First-principles data

HISS predicts that V_Si + 3 H near the Si4O5N2/Si(001) interface (z = 1.0 Å into Si, with z = 0 at interface 1) (remark: one site in one model; a nearby site is lower; a lower state of another sort isn't counted; not checked against measurements) has an energy required to remove 3 H as free atoms, with the charge staying at -1 of 9.27 eV.